Simulation summary

formula & symmetry & case & method & calculated band gap E$_g$ [eV] \\
\hline
Ga$_2$Al$_2$NP$_3$(11-20) & #156 & 7.3-Å-thick slab & HSE12 & 2.70 \\
Ga$_3$NP$_2$(010) & #44 & 10.9-Å-thick slab & mBEEF & 0.79 \\
Ti$_3$Mo$_2$Pt(010) & #65 & 6.6-Å-thick slab & HSE & 0.00 \\
Au$_2$AgIn$_2$(010) & #59 & 9.3-Å-thick slab & HSE & 0.00 \\
Sc2SbS & R3m & (11-20) surface, 9.3 Å film & HSE & 0.00 \\
SrLaGa$_2$(010) & #11 & 6.5-Å-thick slab & HSE & 0.00 \\
TiV$_4$Cr & #12 & - & r²SCAN & 0.00 \\
NpTe & Fm-3m & (110) surface, 6.5 Å film & GGA-PBEsol & 0.00 \\